Simulation summary

ordered In0.25Al0.75As (space group Cc) by r2SCAN meta-GGA (remark: doubtful: it includes the strain energy of another functional's geometry) → formation energy -0.56 eV per atom
TiW (space group Cmmm) by r2SCAN meta-GGA → formation energy 0.00 eV per atom
WSi3C4 (space group P3m1) by PET-MAD-S 1.6 (machine-learned potential) → formation energy -0.09 eV per atom
In5GaAsP2Sb3 (space group Pm) by PET-MAD-S 1.6 (machine-learned potential) → formation energy -0.25 eV per atom